Crystal & Space group & Method & Double refraction & n \\
\hline
cesium pentatitanate & C2/m & r²SCANh, of the electrons alone, at long wavelengths & 0.296 & 1.928 \\
LaYO₂(O₂) & Cm & r²SCAN0, of the electrons alone, at long wavelengths & 0.083 & 1.900 \\
MgGaF₅ & P1 & r²SCAN0, of the electrons alone, at long wavelengths & 0.008 & 1.392 \\
cation-ordered orthorhombic zinc titanium nitride & - & r²SCAN, of the electrons alone, at long wavelengths & 0.092 & 2.693 \\